Computed values

When SnGe (space group Fmmm) (+2.25% shear strain between [010] and [100]) is calculated with PW91, the DOS within ~0.2 eV of EF is 0.407 states/eV per atom.